First-principles data

Within r2SCAN+rVV10, one CH4 molecule in amorphous SiO2 (OH/Si = 1/6, modeled as Si36O75H6) (at one cell's bottleneck, in a ring of 12 Si and 12 O atoms, centred 2.35 Å from the nearest atom of the undisturbed glass, closest contact H to O 2.11 Å) (remark: the glass is a bond-switching model) is found to have a jump length across the barrier of 3.6 Å, a largest net host-atom displacement for the hop across the barrier of 0.9 Å, an ETS − E(shallower site) for that single hop at coarser settings of 0.16 eV and a hopping barrier for that one jump from its deeper minimum, using coarser settings of 1.00 eV.
The reaction Ge-H* + Ge2H6 → Ge-GeH2(GeH3)* + H2 on Ge(100)-2×1:H, with a single H on every dimer atom (1.28 nm² cell) was studied in optB88-vdW//r2SCAN+rVV10 (remark: r2SCAN+rVV10 missed its lab check on barriers; a lower path may exist), where its activation energy from the adsorbed state equals 1.48 eV and its transition-state level, with the zero of energy at the separated reactants equals 1.02 eV.